Simulation summary

Calculations on a substitutional vanadium impurity at the Sn site in BeAg2SnS4 [I-4, tetragonal] (site fraction 1/4) with r2SCAN meta-GGA yield a total spin moment per cell of 1 μ_B and a largest local spin magnetic moment μ_spin of 1.064 μ_B.

Calculations on a substitutional As impurity at the S site in K2Na2SSe [P4mm, tetragonal] (site fraction 1/4) with SOGGA yield a total spin moment per cell of 1 μ_B.

With r2SCAN+D3(BJ)-ATM, we obtain for a neutral Cl monovacancy (site 1 of 2) in Rb4HCl2Br [P2/m, monoclinic] (32-site supercell) a total spin moment per cell of 1 μ_B and a largest local spin magnetic moment μ_spin of 0.023 μ_B.

With mBEEF, we obtain for Sb substituting for Pd in K2PdS2 [Immm] (1 in 7) a total spin moment per cell of 1 μ_B and a largest local spin magnetic moment μ_spin of 0.219 μ_B.

With HLE16, we obtain for the neutral B self-interstitial in RaB2SnO6 [R-3, rhombohedral] (40-site supercell) a total spin moment per cell of 1 μ_B and a largest local spin magnetic moment μ_spin of 0.467 μ_B.

Calculations on a substitutional N impurity at the O site (next to 1 Ge) in U2SiGeO8 [I-4, tetragonal] (doped with 12.5% nitrogen) with HSE06 hybrid DFT yield a total spin moment per cell of 3 μ_B.

Calculations on N substituting for O (next to 3 Ge) in TiGeO4 [Pmmm] (6.25% N) with vdW-DF-C09 yield a total spin moment per cell of 1 μ_B and a largest local spin magnetic moment μ_spin of 0.830 μ_B.

Calculations on a substitutional Bi impurity at the Te site (4-fold site) in InGaSTe [Pm, monoclinic] (site fraction 1/8) with HSE06 hybrid DFT (remark: doubtful) yield a total spin moment per cell of 0.500 μ_B and a largest local spin magnetic moment μ_spin of 0.071 μ_B.

Calculations on a neutral In monovacancy (site 2 of 2) in In3Al2N5 [Imm2, orthorhombic] (30-site supercell) with r2SCAN meta-GGA yield a total spin moment per cell of 3 μ_B and a largest local spin magnetic moment μ_spin of 0.672 μ_B.

Calculations on a substitutional Pt impurity at the Ni site (site 4 of 5) in Ru2Co3Ni5 [P3m1, trigonal] (doped with 6.67% platinum) with r2SCAN meta-GGA (remark: doubtful: the cells may be in different spin or electronic states, so their differences needn't come from the stated change) yield a total spin moment per cell of 26.21 μ_B.

Calculations on neutral Ge on the Mn site in wurtzstannite Cu2MnGeS4 (32-site supercell) with r2SCAN meta-GGA yield a total spin moment per cell of 15 μ_B and a largest local spin magnetic moment μ_spin of 4.304 μ_B.

Calculations on a substitutional Co impurity at the Cd site in CdSnP2 chalcopyrite (site fraction 1/8) with DFT (PBEsol) (remark: doubtful) yield a total spin moment per cell of 0.185 μ_B and a largest local spin magnetic moment μ_spin of 0.112 μ_B.